Simulation summary

wurtzite ZnO(10-10) fluorinated to 11.9 F/nm², surface O atom (bonded to 3 Zn, and to In of the adsorbate; 1.7 Å below the adsorbate-free surface's top heavy atom) beside reacted InMe3 (split into C2H6In (on F and O) and CH3 (on Zn)), coverage 0.75 × 10¹⁴ cm⁻² by PBEsol ΔSCF on r²SCAN+rVV10 geometries (remark: its lab check passed, but had no case like this; the surface is metastable, as it has a lower form; other products may be lower) → O 1s core ionization energy (relative to the vacuum level of the surface with no adsorbate, calibrated using one experimental peak) 537.08 eV, EB(O 1s) − EB(substrate O 1s) -0.11 eV
hydroxylated (0001) slab of hexagonal La2O3 (OH coverage: 10.0 nm⁻²), O atom (in C2H3O2; bonded to C, and to La of the surface; accepting an H bond from O) of the adsorbed product of the step OH* + AcOH → OAc* + H2O, coverage 0.83 × 10¹⁴ cm⁻² by r²SCAN ΔSCF on r²SCAN+rVV10 geometries (remark: its lab check passed, but had no case like this; one of several forms of this termination; the surface is metastable, as it has a lower form; the product may have lower forms; a little less sure, as it converged slowly) → O 1s core ionization energy (relative to the vacuum level of the surface with no adsorbate, calibrated using one experimental peak) 535.71 eV
amorphous InGaZnO4 with 6.9 OH per nm², surface O atom (bonded to Ga, and to Zr of the adsorbate; 0.6 Å below the adsorbate-free surface's top heavy atom) beside the adsorbed product of the step O-H* + O-Zr(NMe2)3* → (O)2Zr(NMe2)2* + HNMe2 (earlier: Zr(NMe2)4 binds at O-H and loses NMe2 as HNMe2), coverage 0.86 per nm² by PBEsol ΔSCF on r²SCAN+rVV10 geometries (remark: its lab check passed, but had no case like this; one small patch, and a learned potential made the glass; the surface is metastable, as it has a lower form; the product may have lower forms) → O 1s core ionization energy (relative to the vacuum level of the surface with no adsorbate, calibrated using one experimental peak) 534.43 eV, EB(O 1s) − EB(substrate O 1s) -0.21 eV
α-cristobalite SiO2(101) surface with 4.9 single silanol groups per nm², surface O atom (bonded to Si, and to Si of the adsorbate; 0.1 Å above the adsorbate-free surface's top heavy atom) beside the adsorbed product of the step O-SiH2(NHtBu)* + OH → O-SiH(NHtBu)(OH)* + H (earlier: SiH2(NHtBu)2 binds at O-H and loses NHtBu as tBuNH2), coverage 0.61 × 10¹⁴ cm⁻² by PBEsol ΔSCF on r²SCAN+rVV10 geometries (remark: its lab check passed, but had no case like this; the product may have lower forms) → O 1s core ionization energy (relative to the vacuum level of the surface with no adsorbate, calibrated using one experimental peak) 537.86 eV, EB(O 1s) − EB(substrate O 1s) -0.08 eV